a-InGaZnO4 cooled at a rate of 3 × 10¹² K/s, In atom (bonded to 6 O; 3.96 Å from the defect) at interstitial H (charge -1; as H on metal; nearest metals Ga at 1.6 Å, Zn at 1.8 Å, Zn at 2.5 Å, Ga at 2.6 Å and Zn at 2.7 Å) by DFT (r2SCAN) (remark: not checked against measurements; a learned potential made the glass; usually not the lowest form at this charge; without the cell's charged background, about 0.2 eV higher per unit of positive charge; with the core hole its sign may differ) => initial-state In 1s binding-energy shift (relative to its element's mean in the defect-free film) -0.05 eV, initial-state In 1s binding-energy shift (relative to the same atom without the defect) -0.03 eV
amorphous phase of In-Ga-Zn-O with 1:2:1 cation stoichiometry, In atom (bonded to 5 O; 3.45 Å from the defect) at an O vacancy holding two H (charge 0; as two H on metals; the missing O was bonded to 1 In, 2 Ga and 1 Zn; nearest metals Zn at 1.9 Å, Ga at 2.0 Å, In at 2.2 Å, Ga at 3.0 Å and Ga at 3.2 Å) by DFT (r2SCAN) (remark: not checked against measurements; a learned potential made the glass; includes a lasting rearrangement of the glass; with the core hole its sign may differ) => initial-state In 1s binding-energy shift (relative to its element's mean in the defect-free film) -0.04 eV, initial-state In 1s binding-energy shift (relative to the same atom without the defect) 0.02 eV